DFT results

r²SCAN predicts that CSc2 (P-3m1) has a mass per unit volume of 3.113 g/cm^3, an average nearest-neighbor distance ⟨d_NN⟩ of 2.284 angstrom, a cell length a of 3.329 angstrom, a lattice constant c of 5.664 angstrom and an average distance from the Sc site to its 3 nearest neighbors of 2.284 angstrom.
SevenNet-l3i5 (machine-learned potential) predicts that RuIr4Ni (Amm2) has an atomic volume of 14.1 Å^3/atom.